TaZnO3F [P-1] was studied in r²SCAN, where its d_NN(Ta–O) equals 1.79 Å, its d_NN(Zn–O) equals 1.86 Å and its d_NN(Zn–F) equals 2.05 Å.
Ca2Ba2P2O [I4/mmm] was studied in r2SCAN+rVV10, where its d_NN(Ca–O) equals 2.31 Å, its d_NN(Ba–O) equals 2.83 Å and its d_NN(Ca–P) equals 3.10 Å.